Computed values

When Ti10B3C3Si4 in P2/m is calculated with PET-MAD-S 1.6 (machine-learned potential), the Voigt–Reuss–Hill shear modulus is 108.7 GPa, the Young's modulus (Voigt–Reuss–Hill average) is 264.9 GPa, the frequency of the highest optical mode at Γ in the computed cell is 685.2 cm^-1, the mixing energy relative to Ti5C3Si2 and Ti5B3Si2 in the R-3m structure is -7.025 meV per atom, the Poisson's ratio from the Hill-averaged bulk and shear moduli is 0.219 and the longitudinal sound velocity vl (polycrystalline) is 8.443 km/s.

We ran LDA on Pb3Sn2SeTe4 in I4/mmm and found that its Voigt–Reuss–Hill shear modulus is 30.02 GPa, its Young's modulus (Voigt–Reuss–Hill average) is 75.07 GPa, its C11 is 88.70 GPa, its C12 is 54.99 GPa, its C13 is 6.31 GPa and its C33 is 138.3 GPa.

We ran SevenNet-l3i5 (machine-learned potential) on Ag2Sn2SiGe3Te8 in C2/m and found that its Voigt–Reuss–Hill shear modulus is 23.48 GPa, its Young's modulus (Voigt–Reuss–Hill average) is 60.16 GPa, its frequency of the highest optical mode at Γ in the computed cell is 168.5 cm^-1, its mixing energy relative to AgSnGe2Te4 and AgSnSi2Te4 in the P2/m structure is -2.432 meV per atom, its Poisson's ratio from the Hill-averaged bulk and shear moduli is 0.281 and its longitudinal sound velocity vl (polycrystalline) is 3.455 km/s.

When CaMgP2Te3Se3 in P1 is calculated with MACE-MPA-0+D3(BJ) (machine-learned potential), the Voigt–Reuss–Hill shear modulus is 11.01 GPa, the Young's modulus (Voigt–Reuss–Hill average) is 28.29 GPa, the frequency of the highest optical mode at Γ in the computed cell is 448.1 cm^-1, the mixing energy relative to CaMgP2Se6 and CaMgP2Te6 in the R3 structure is 2.213 meV per atom and the Poisson's ratio from the Hill-averaged bulk and shear moduli is 0.285.

When La2AgCu in Pmc21 is calculated with MACE-MPA-0 (machine-learned potential), the Voigt–Reuss–Hill shear modulus is 13.28 GPa, the Young's modulus (Voigt–Reuss–Hill average) is 36.31 GPa, the Poisson's ratio from the Hill-averaged bulk and shear moduli is 0.367, the longitudinal sound velocity vl (polycrystalline) is 3.021 km/s, the polycrystalline transverse sound velocity is 1.384 km/s and the θD from the mean sound velocity is 155.0 K.

We ran PET-MAD-S 1.6 (machine-learned potential) on HfTa2Si2 in P4/mbm and found that its Voigt–Reuss–Hill shear modulus is 113.9 GPa, its Young's modulus (Voigt–Reuss–Hill average) is 277.8 GPa, its C11 is 331.4 GPa, its C12 is 82.52 GPa, its C13 is 86.87 GPa and its C33 is 310.9 GPa.

We ran GGA-PBEsol on Pb2HgS3 in C2/m and found that its Voigt–Reuss–Hill shear modulus is 20.34 GPa, its Young's modulus (Voigt–Reuss–Hill average) is 53.41 GPa, its Poisson's ratio from the Hill-averaged bulk and shear moduli is 0.313, its longitudinal sound velocity vl (polycrystalline) is 3.048 km/s, its polycrystalline transverse sound velocity is 1.590 km/s and its θD from the mean sound velocity is 182.4 K.

When Ba3SrZn8Al2Sn6 in Fmm2 is calculated with PET-MAD-S 1.6 (machine-learned potential), the Voigt–Reuss–Hill shear modulus is 26.71 GPa, the Young's modulus (Voigt–Reuss–Hill average) is 67.99 GPa, the frequency of the highest optical mode at Γ in the computed cell is 201.9 cm^-1, the mixing energy relative to Ba2Zn4AlSn3 and Sr2Zn4AlSn3 in the P-4m2 structure is 2.091 meV per atom, the Poisson's ratio from the Hill-averaged bulk and shear moduli is 0.273 and the longitudinal sound velocity vl (polycrystalline) is 3.736 km/s.

When Cs2KRbMg2Cd2Sb4 in Fmm2 is calculated with MACE-MPA-0 (machine-learned potential), the Voigt–Reuss–Hill shear modulus is 11.06 GPa, the Young's modulus (Voigt–Reuss–Hill average) is 27.75 GPa, the frequency of the highest optical mode at Γ in the computed cell is 197.2 cm^-1, the mixing energy relative to CsRbMgCdSb2 and CsKMgCdSb2 in the Pmm2 structure is -0.368 meV per atom, the Poisson's ratio from the Hill-averaged bulk and shear moduli is 0.255 and the longitudinal sound velocity vl (polycrystalline) is 2.769 km/s.

We ran PET-MAD-S 1.6+D3(BJ) (machine-learned potential) on Ag2In2Te3Se in C2 and found that its Voigt–Reuss–Hill shear modulus is 11.77 GPa, its Young's modulus (Voigt–Reuss–Hill average) is 32.41 GPa, its frequency of the highest optical mode at Γ in the computed cell is 193.4 cm^-1, its mixing energy relative to AgInTe2 and AgInSe2 in the I-42d structure is 4.696 meV per atom, its Poisson's ratio from the Hill-averaged bulk and shear moduli is 0.376 and its longitudinal sound velocity vl (polycrystalline) is 3.165 km/s.

When Hf2ZrO in Pnna is calculated with SevenNet-l3i5 (machine-learned potential), the Voigt–Reuss–Hill shear modulus is 41.33 GPa, the Young's modulus (Voigt–Reuss–Hill average) is 111.8 GPa, the Poisson's ratio from the Hill-averaged bulk and shear moduli is 0.353, the longitudinal sound velocity vl (polycrystalline) is 4.134 km/s, the polycrystalline transverse sound velocity is 1.972 km/s and the θD from the mean sound velocity is 251.4 K.

When Ag3Cu2 in I4/mmm is calculated with MEAM (force field), the Voigt–Reuss–Hill shear modulus is 44.20 GPa, the Young's modulus (Voigt–Reuss–Hill average) is 118.5 GPa, the C11 is 195.5 GPa, the C12 is 84.20 GPa, the C13 is 107.1 GPa and the C33 is 135.2 GPa.

We ran PET-OMAD-S (machine-learned potential) on AgCu2Al4 in R-3m and found that its Voigt–Reuss–Hill shear modulus is 32.81 GPa, its Young's modulus (Voigt–Reuss–Hill average) is 88.08 GPa, its C11 is 143.4 GPa, its C12 is 63.74 GPa, its C13 is 68.72 GPa and its C33 is 148.2 GPa.

We ran rigid-ion Morse (force field) on Ca2SiGeO6 in Fm-3m and found that its Voigt–Reuss–Hill shear modulus is 114.9 GPa, its Young's modulus (Voigt–Reuss–Hill average) is 294.5 GPa, its frequency of the highest optical mode at Γ in the computed cell is 999.9 cm^-1, its Poisson's ratio from the Hill-averaged bulk and shear moduli is 0.281, its longitudinal sound velocity vl (polycrystalline) is 9.099 km/s and its polycrystalline transverse sound velocity is 5.020 km/s.

We ran vdW-DF3-opt2 on SiSO in I212121 and found that its Voigt–Reuss–Hill shear modulus is 27.73 GPa, its Young's modulus (Voigt–Reuss–Hill average) is 65.83 GPa, its Poisson's ratio from the Hill-averaged bulk and shear moduli is 0.187, its longitudinal sound velocity vl (polycrystalline) is 5.561 km/s, its polycrystalline transverse sound velocity is 3.450 km/s and its θD from the mean sound velocity is 431.4 K.

When BaSrZn6In in P3m1 is calculated with SevenNet-l3i5 (machine-learned potential), the Voigt–Reuss–Hill shear modulus is 8.70 GPa, the Young's modulus (Voigt–Reuss–Hill average) is 24.20 GPa, the frequency of the highest optical mode at Γ in the computed cell is 136.4 cm^-1, the Poisson's ratio from the Hill-averaged bulk and shear moduli is 0.391, the longitudinal sound velocity vl (polycrystalline) is 2.889 km/s and the polycrystalline transverse sound velocity is 1.221 km/s.

When Cs2ZnSnTe4 in I-42m is calculated with PET-OMat-S (machine-learned potential), the Voigt–Reuss–Hill shear modulus is 7.66 GPa, the Young's modulus (Voigt–Reuss–Hill average) is 19.33 GPa, the C11 is 23.06 GPa, the C12 is 8.79 GPa, the C13 is 4.12 GPa and the C33 is 44.44 GPa.

When Ni3RhAg2Cu6 in I4mm is calculated with SevenNet-0 (machine-learned potential), the Voigt–Reuss–Hill shear modulus is 37.57 GPa, the Young's modulus (Voigt–Reuss–Hill average) is 104.0 GPa, the frequency of the highest optical mode at Γ in the computed cell is 255.1 cm^-1, the mixing energy relative to Rh2AgCu3 and Ni2AgCu3 in the P4/mmm structure is -5.656 meV per atom, the Poisson's ratio from the Hill-averaged bulk and shear moduli is 0.384 and the longitudinal sound velocity vl (polycrystalline) is 4.604 km/s.

When VNb2TaO8 in Imm2 is calculated with MACE-MPA-0 (machine-learned potential) (remark: not the ground state), the Voigt–Reuss–Hill shear modulus is 66.99 GPa, the Young's modulus (Voigt–Reuss–Hill average) is 178.9 GPa, the Poisson's ratio from the Hill-averaged bulk and shear moduli is 0.336, the longitudinal sound velocity vl (polycrystalline) is 6.590 km/s, the polycrystalline transverse sound velocity is 3.279 km/s and the θD from the mean sound velocity is 476.9 K.

When Ti4Co5Cu in P4/mmm is calculated with PET-OMat-S (machine-learned potential), the Voigt–Reuss–Hill shear modulus is 62.37 GPa, the Young's modulus (Voigt–Reuss–Hill average) is 165.2 GPa, the C11 is 220.5 GPa, the C12 is 147.2 GPa, the C13 is 114.3 GPa and the C33 is 219.6 GPa.

When Fe2PdMn3Ni9 in Imm2 is calculated with PET-OMat-S (machine-learned potential), the Voigt–Reuss–Hill shear modulus is 67.38 GPa, the Young's modulus (Voigt–Reuss–Hill average) is 176.9 GPa, the frequency of the highest optical mode at Γ in the computed cell is 291.8 cm^-1, the mixing energy relative to FeMnNi3 and PdMnNi3 in the Imm2 structure is -7.27 meV per atom, the Poisson's ratio from the Hill-averaged bulk and shear moduli is 0.313 and the longitudinal sound velocity vl (polycrystalline) is 5.366 km/s.

We ran PET-MAD-S 1.6 (machine-learned potential) on Ba2F5 in Ibam and found that its Voigt–Reuss–Hill shear modulus is 21.04 GPa, its Young's modulus (Voigt–Reuss–Hill average) is 56.10 GPa and its Poisson's ratio from the Hill-averaged bulk and shear moduli is 0.333.

We ran GGA-PBEsol on Rb2NiBr5 in I4mm and found that its Voigt–Reuss–Hill shear modulus is 5.57 GPa, its Young's modulus (Voigt–Reuss–Hill average) is 14.67 GPa, its C11 is 20.03 GPa, its C12 is 9.75 GPa, its C13 is 10.94 GPa and its C33 is 16.69 GPa.

We ran GGA-PBEsol on KRhSe2 in R-3m and found that its Voigt–Reuss–Hill shear modulus is 30.63 GPa, its Young's modulus (Voigt–Reuss–Hill average) is 78.07 GPa, its C11 is 127.6 GPa and its C12 is 39.59 GPa.

We ran PET-OMat-S (machine-learned potential) on InSnSe3 in P-1 and found that its Voigt–Reuss–Hill shear modulus is 13.39 GPa, its Young's modulus (Voigt–Reuss–Hill average) is 33.04 GPa, its Poisson's ratio from the Hill-averaged bulk and shear moduli is 0.233, its longitudinal sound velocity vl (polycrystalline) is 2.722 km/s, its polycrystalline transverse sound velocity is 1.605 km/s and its θD from the mean sound velocity is 170.3 K.

When Co6SiGe3 in Cm is calculated with MACE-MPA-0 (machine-learned potential), the Voigt–Reuss–Hill shear modulus is 63.77 GPa, the Young's modulus (Voigt–Reuss–Hill average) is 170.8 GPa, the frequency of the highest optical mode at Γ in the computed cell is 337.7 cm^-1, the mixing energy relative to Co3Si2 and Co3Ge2 in the P-3m1 structure is 5.294 meV per atom, the Poisson's ratio from the Hill-averaged bulk and shear moduli is 0.340 and the longitudinal sound velocity vl (polycrystalline) is 5.757 km/s.

When LaY4 in R-3m is calculated with MACE-MPA-0 (machine-learned potential), the Voigt–Reuss–Hill shear modulus is 20.59 GPa, the Young's modulus (Voigt–Reuss–Hill average) is 52.50 GPa, the C11 is 74.30 GPa, the C12 is 23.79 GPa, the C13 is 19.02 GPa and the C33 is 78.16 GPa.

We ran SevenNet-0 (machine-learned potential) on FeCo3Sn4 in Im-3m and found that its Voigt–Reuss–Hill shear modulus is 15.00 GPa, its Young's modulus (Voigt–Reuss–Hill average) is 43.48 GPa, its frequency of the highest optical mode at Γ in the computed cell is 187.9 cm^-1, its Poisson's ratio from the Hill-averaged bulk and shear moduli is 0.449, its longitudinal sound velocity vl (polycrystalline) is 4.136 km/s and its polycrystalline transverse sound velocity is 1.255 km/s.

When Sc4AgZn in P4/mmm is calculated with PET-OMat-S (machine-learned potential), the Voigt–Reuss–Hill shear modulus is 31.36 GPa, the Young's modulus (Voigt–Reuss–Hill average) is 80.89 GPa, the C11 is 93.70 GPa, the C12 is 43.42 GPa, the C13 is 53.92 GPa and the C33 is 86.65 GPa.

When Ba2MgBi2 in Ibam is calculated with PET-MAD-S 1.6 (machine-learned potential), the Voigt–Reuss–Hill shear modulus is 14.94 GPa, the Young's modulus (Voigt–Reuss–Hill average) is 37.75 GPa, the Poisson's ratio from the Hill-averaged bulk and shear moduli is 0.263, the longitudinal sound velocity vl (polycrystalline) is 2.801 km/s, the polycrystalline transverse sound velocity is 1.588 km/s and the θD from the mean sound velocity is 153.5 K.

We ran GGA-PBEsol on HgZn3S3Se in P3m1 and found that its Voigt–Reuss–Hill shear modulus is 26.30 GPa, its Young's modulus (Voigt–Reuss–Hill average) is 69.97 GPa, its C11 is 102.0 GPa and its C12 is 51.78 GPa.

When Ta2NbO6 in P42/mnm is calculated with MACE-MPA-0 (machine-learned potential), the Voigt–Reuss–Hill shear modulus is 75.60 GPa, the Young's modulus (Voigt–Reuss–Hill average) is 203.9 GPa, the C11 is 302.8 GPa, the C12 is 219.2 GPa, the C13 is 166.3 GPa and the C33 is 310.9 GPa.